{"compound": "Nb1 Ti1 V4", "space_group": "F-43m", "system": "neutral vanadium antisite on the titanium site, relative to the pure elements, supercell of 24 atoms", "method": "PET-OMAD-S (machine-learned potential)", "energy of formation [eV]": 0.35}
{"compound": "Ag1 Mg2 Y3", "space_group": "P4/mmm", "system": "(110) slab, 10.4 Å thick film", "method": "HSE06 hybrid DFT", "electronic density of states near the Fermi level (within about 0.2 eV) [states/eV per atom]": 0.814}
{"compound": "N3 Ta1 W2", "space_group": "P3m1", "system": "carbon-for-nitrogen substitution (CN) (site 3 of 6), 1 out of 24", "method": "DFT-LDA", "electronic density of states near the Fermi level (within about 0.4 eV) [states/eV per atom]": 0.596}
{"compound": "As1 Sb2 Te3 Y6", "space_group": "P-1", "system": "neutral tellurium vacancy (VTe) (site 2 of 2), 36 atoms/cell", "method": "r2SCAN+SOC", "electronic density of states near the Fermi level (within about 0.4 eV) [states/eV per atom]": 0.385}
{"compound": "F6 Fe1 Mg1 Sn1", "space_group": "C2", "system": "(100) slab, 7.9 Å thick film", "method": "r2SCAN meta-GGA", "conduction band minimum below the vacuum level [eV]": 2.79}
{"compound": "Ni2 P2 Tm1", "space_group": "I4/mmm", "method": "HSE03", "total magnetic moment per atom [μ_B/atom]": 0.27}
{"compound": "Ag2 In9 Sr3", "space_group": "C2/m", "method": "DFT-LDA", "electronic density of states near the Fermi level (within about 0.4 eV) [states/eV per atom]": 0.308}
{"compound": "Bi4 Sb2 Se1 Te8", "space_group": "P3m1", "system": "neutral tellurium vacancy (VTe) (site 2 of 8), relative to the pure elements, supercell of 45 atoms", "method": "DFT-LDA", "remark": "doubtful: it includes the strain energy of another functional's geometry", "energy of formation [eV]": 1.99}
{"compound": "Ba1 F2 Sr1", "space_group": "R-3m", "method": "PET-MAD-S 1.6 (machine-learned potential)", "Hill-averaged shear modulus GH [GPa]": 19.63, "E_Hill [GPa]": 49.74, "single-crystal elastic constant C11 [GPa]": 62.24, "single-crystal elastic constant C12 [GPa]": 20.38, "single-crystal elastic constant C13 [GPa]": 20.64, "single-crystal elastic constant C33 [GPa]": 73.06}
{"compound": "O8 P1 V1 Y2", "space_group": "I-4m2", "system": "nitrogen-for-oxygen substitution (N_O) (next to 1 P), 1 out of 24", "method": "DD-r2SCANH", "computed maximum gap around the Fermi energy [eV]": 4.186, "computed electronic gap between occupied and empty levels [eV]": 4.186, "total magnetic moment per cell [μ_B]": 1, "maximum spin magnetic moment on a single atom [μ_B]": 0.590}
{"compound": "La1 Sb6 Y5", "space_group": "C2/m", "system": "(010) slab, 6.5 Å thick film", "method": "r2SCAN meta-GGA", "E_vac − EF [eV]": 3.98}
{"compound": "Ga3 Sr2 Zn6", "space_group": "P-62m", "system": "(10-10) slab, 6.7 Å thick film", "method": "r2SCAN meta-GGA", "remark": "doubtful", "electronic density of states near the Fermi level (within about 0.2 eV) [states/eV per atom]": 0.489}
{"compound": "Al1 As6 Ga2 In3", "space_group": "Pm", "system": "lead-for-aluminum substitution (PbAl), 1 out of 4", "method": "GGA-PBEsol", "computed electronic gap between occupied and empty levels [eV]": 0.000}
{"compound": "Mg1 Sc4 Y1", "space_group": "P4/mmm", "method": "PET-OMat-S (machine-learned potential)", "Hill-averaged shear modulus GH [GPa]": 20.20, "E_Hill [GPa]": 52.82, "single-crystal elastic constant C11 [GPa]": 76.86, "single-crystal elastic constant C12 [GPa]": 21.36, "single-crystal elastic constant C13 [GPa]": 40.27, "single-crystal elastic constant C33 [GPa]": 54.06}
{"compound": "Bi2 Mn2 Ra1", "space_group": "I4/mmm", "system": "neutral bismuth vacancy (VBi), 25 atoms/cell", "method": "GGA-PBEsol", "electronic density of states near the Fermi level (within about 0.4 eV) [states/eV per atom]": 0.404, "maximum spin magnetic moment on a single atom [μ_B]": 3.886}
{"compound": "C5 Hf2 Ta2 V1", "space_group": "Cm", "method": "optB88-vdW", "electronic density of states near the Fermi level (within about 0.4 eV) [states/eV per atom]": 0.327}